First-principles data

Compound  Space group  Case  Functional  Result
ruthenium cobalt silicide Ru2CoSi  F-43m  -  DFT-LDA  density of states within about 0.2 eV of the Fermi energy 1.575 states/eV per atom; avg. Fermi velocity v_F 1.908 10⁵ m/s; near-E_F spin polarization -27.59 %; largest local spin magnetic moment μ_spin 1.340 Bohr magnetons
Ta2GaC MAX phase  P63/mmc  +1.5% uniaxial strain along [1-100]  GGA-PBEsol  density of states within about 0.2 eV of the Fermi energy 0.388 states/eV per atom; E_strain 2.491 meV per atom; uniaxial tensile stress (negative in compression) 3.808 GPa
Rh-Cu-Al compound Rh4CuAl3  Pmmm  -  revTPSS  density of states within about 0.2 eV of the Fermi energy 0.422 states/eV per atom
scandium titanium zinc nitride Sc2TiZnN  P4/mmm  -1.5% uniaxial strain along [001]  GGA-PBEsol  density of states within about 0.2 eV of the Fermi energy 0.526 states/eV per atom; E_strain 3.280 meV per atom; uniaxial tensile stress (negative in compression) -4.298 GPa
zirconium molybdenum carbide Zr2MoC2  P-6m2  -  rSCAN  density of states within about 0.2 eV of the Fermi energy 0.361 states/eV per atom
palladium platinum selenide Pd4PtSe  C2/m  -  GGA-PBEsol  density of states within about 0.2 eV of the Fermi energy 0.743 states/eV per atom
Ti2Co3NiSiGe3  P1  +2% uniaxial strain along [100]  r²SCAN  density of states within about 0.2 eV of the Fermi energy 0.724 states/eV per atom; E_strain 3.555 meV per atom; uniaxial tensile stress (negative in compression) 3.975 GPa
gold aluminum carbide Au2Al2C3  R3m  at 4.5 GPa  DFT-LDA  density of states within about 0.2 eV of the Fermi energy 0.394 states/eV per atom